Task: estimate the PBEsol+D3 result for a sheet of SrO4Cl2 (space group Ccce) (1 layer).
Answer: mean electron mass 0.88 m_e

Q: What does r2SCAN meta-GGA give for F2 O4 Pb2 Se1 (space group C2/c)?
A: The mean electron mass is 1.06 m_e.

Task: estimate the MS-PBEl result for Hf2 S1 Se3 (space group P2/m).
Answer: mean electron mass 0.46 m_e

Task: estimate the r²SCAN+rVV10 result for a sheet of SnS2 (space group R-3m) (3 layers).
Answer: mean electron mass 0.40 m_e

Task: estimate the HSE06 hybrid DFT result for BeMgGe2N4 (space group Ama2).
Answer: mean electron mass 0.27 m_e

Task: estimate the r2SCAN meta-GGA result for Hf2TiO6 (space group P42/mnm) (remark: doubtful).
Answer: mean electron mass 1.85 m_e

Q: What does WC give for HfGeO4 (space group P-421m)?
A: The mean electron mass is 0.42 m_e.

Q: What does r²SCAN+D3(BJ) give for Mo2SSeTe2 (space group Cm)?
A: The mean electron mass is 0.62 m_e.

Q: What does rVV10 give for W2S3Te (space group Cm)?
A: The mean electron mass is 0.52 m_e.

Task: estimate the GLLB-SC result for Ge1 S2 Se2 Si1 (space group P2_1).
Answer: mean electron mass 1.12 m_e

Q: What does TASK give for Al2 B4 N5 P1 (space group R3)?
A: The mean electron mass is 0.93 m_e.

Task: estimate the r²SCAN+rVV10 result for Ba3WO6 (space group R-3).
Answer: mean electron mass 1.02 m_e

Q: What does HLE16 give for Br4 Cl4 Li3 Mn2 Na1 (space group Pm) (remark: doubtful)?
A: The mean electron mass is 4.20 m_e.

Task: estimate the HSE06 hybrid DFT result for Ca1 Mg2 S3 (space group P-3m1).
Answer: mean electron mass 0.45 m_e

Task: estimate the r²SCAN+rVV10 result for Pb2SSe (space group Fmmm) (remark: doubtful).
Answer: mean electron mass 0.16 m_e

Q: What does DFT-LDA give for a 2D slab of Hf2 S8 Sn1 Zr1 (space group C2/m) (3 layers)?
A: The mean electron mass is 0.34 m_e.